Task: estimate the r2SCAN result for Ag2AuCu4In2 [C2/m].
Answer: formation energy 0.0 eV/atom

Q: What does mBEEF give for Ba3La4O9 [R3] (remark: doubtful: it includes the strain energy of another functional's geometry)?
A: The formation energy is -3.4 eV/atom.

Task: estimate the LDA result for CdCu2S4Si [I-42m].
Answer: formation energy -0.6 eV/atom

Task: estimate the r2SCAN result for Au5Zn2 [C2/c].
Answer: formation energy -0.1 eV/atom

Q: What does HSE06 give for PdTi5 [Cmmm]?
A: The formation energy is -0.2 eV/atom.

Task: estimate the BEEF-vdW result for BiS2Sc [C2/c] (remark: doubtful: it includes the strain energy of another functional's geometry).
Answer: formation energy -1.3 eV/atom

Q: What does PBEsol give for MgZnVO4 [Imma]?
A: The formation energy is -2.2 eV/atom.

Task: estimate the HSE06 result for VTaNbC3 [P3m1].
Answer: formation energy -0.6 eV/atom

Q: What does HSE06 give for As2Ga5InN3P [Cm] (remark: doubtful: it includes the strain energy of another functional's geometry)?
A: The formation energy is -0.1 eV/atom.

Q: What does BEEF-vdW give for BiIn2O5 [C2/c] (remark: doubtful: it includes the strain energy of another functional's geometry)?
A: The formation energy is -1.3 eV/atom.

Task: estimate the PBEsol result for Co2Ni6Pd [C2/m].
Answer: formation energy 0.0 eV/atom

Task: estimate the HSE06 result for Mg6Sn3Sr2 [P-62m] (remark: doubtful: it includes the strain energy of another functional's geometry).
Answer: formation energy -0.4 eV/atom